Computed values

## Sc8Co7Rh (space group Pm-3m), (221) surface
r2SCAN meta-GGA results
surface energy: 2.1 J/m²